Q: What does r2SCAN meta-GGA give for a neutral Fe-on-Pd antisite (next to 4 Fe and 8 Pd) in FePd7 (space group I4/mmm) (32-atom cell, Fe-rich)?
A: The formation energy is -0.4 eV.